Simulation summary

compound	space group	functional	E_mix (ref. In5GaAs3Sb3 and In5GaP3Sb3, both Pm) [meV/atom]
GaIn5As2PSb3	Pm, monoclinic	GGA-PBEsol	-1.316